RbBaHgSb (P4/nmm), donors: 5, acceptors: 5, bias: 0.3
functional: Kwant, on bands from HSE06 with spin-orbit coupling
tunnelling current density under 0.3 V reverse bias: 2.3 log₁₀ of A/cm²